Computed values

When Mn4CN in Fdd2 is calculated with GGA-PBEsol (remark: doubtful: it includes the strain energy of another functional's geometry), the formation energy is -0.31 eV/atom.